Computed values

| Formula | Symmetry | Case | Method | Remark | Result |
|---|---|---|---|---|---|
| Ge | - | point defect Hg_Ge, at the measured lattice, charge -1, spin 1/2, about Cs symmetry, nucleus: Ge with 4 Ge at 2.43 to 2.46 Å, 6.26 Å from the atom with the most spin | HSE06 | probably depends on the cell's size; sensitive to the k-mesh; the isotropic part lacks core polarization | principal ⁷³Ge hyperfine value (smallest in size) -1.83 MHz; principal ⁷³Ge hyperfine value (middle in size) -1.85 MHz; principal ⁷³Ge hyperfine value (largest in size) -5.08 MHz |
| reaction Ti(CH3CH(CH3)O)2* + H* → Ti(CH3CH(CH3)O)* + CH3CH(CH3)OH* on Si/Ti-terminated Ti5Si3(0001) | - | - | RPBE//rev-vdW-DF2 | this method puts whole depositions too far uphill; the program warned about an electronic state | reaction energy (each species adsorbed separately) 2.15 eV |
| the reaction Hf(N(CH3)2)3* → Hf(N(CH3)2)2* + N(CH3)2* on Si-terminated HfSi(210) (axes b < c < a) | - | - | rev-vdW-DF2 | this method puts whole depositions too far uphill | reaction energy (each species adsorbed separately) 0.84 eV |
| GaSb (F-43m) with S on 1.56% of the Sb sites (2.7×10²⁰ cm⁻³) | - | periodic array of neutral dopants, at the undoped r2SCAN+rVV10 lattice, no spin-orbit coupling | TASK on r2SCAN geometries | not checked against measurements | shift of the valence band edge on doping (aligned at the host's cores) -0.044 eV; spectral weight kept by the valence band edge 97 %; share of the valence band edge on S 0.4 % |
| m-ZrO2 | - | Ga_Zr-F_i pair, charge -1, spin 1/2, about C1 symmetry, nucleus: O with 1 O at 2.07 Å and 3 Zr at 2.22 to 2.27 Å, part of the defect and with the most spin | PBEsol on HSE06 geometries | this charge is never the stable one | isotropic ¹⁷O hyperfine coupling a -35.7 MHz; axial ¹⁷O hyperfine coupling b (A∥ = a + 2b) -84.3 MHz; quadrupole coupling eQVzz/h of ¹⁷O -7.41 MHz; net spin on the atom (in its Voronoi cell) 0.543 electrons |
| gaseous ZnH(NMe2) | - | name: (dimethylamido)hydridozinc | binary-encounter-Bethe (BEB) theory on G0W0 levels//ωB97X-D3(BJ) | not checked against measurements | total electron-impact ionization cross section at 50 eV 11.1 Å²; total electron-impact ionization cross section at 70 eV 11.9 Å²; total electron-impact ionization cross section at 100 eV 11.8 Å²; total electron-impact ionization cross section at 200 eV 9.84 Å²; total electron-impact ionization cross section at 500 eV 6.19 Å²; total electron-impact ionization cross section at 1000 eV 3.91 Å² |
| pristine Mo(100) after an uptake of 10.1 F atoms nm⁻² | - | recoil ejection of Mo from the surface, surface-normal outward recoil, E_r = 9.609 eV, Mo with 9 Mo-Mo / 2 Mo-F bonds to the surface, 1.43 Å below the topmost atom, lateral cell 0.79 nm², 0 K, one trajectory | r2SCAN molecular dynamics | - | greatest force pulling the Mo back 6.40 eV/Å; rise of the Mo at the greatest force 0.49 Å; angle of its flight from the normal (as the Mo comes clear) 0 degrees; kinetic energy of its lateral motion (as the Mo comes clear) 0.00 eV; kinetic energy of the slab (as the Mo comes clear) 0.62 eV; largest displacement in the slab (as the Mo comes clear) 0.35 Å |
| β-Ga2O3 | C2/m | Ti on Ga's site next to interstitial O, charge 0, spin 1/2, on the Ga site with 6 O at a mean 2.00 Å, about C1 symmetry, nucleus: Ti with 7 O at 1.92 to 2.22 Å, part of the defect, 1.93 Å from the atom with the most spin | PBEsol on HSE06 geometries | this charge is never the stable one | net spin on the atom (in its Voronoi cell) -0.013 electrons |